Within r2SCAN+rVV10, a single Co adatom on monolayer 1T-ZrS2 (remark: may depend on the cell and k-mesh) is found to have a distance to the nearest S atom (at the easiest hop's saddle) of 2.15 Å, a height above the clean surface's outermost atom (at the easiest hop's saddle) of 0.87 Å, a Bader charge (at the easiest hop's saddle) of 0.64 e and a magnitude of its Hirshfeld spin moment (at the easiest hop's saddle) of 1.93 μB.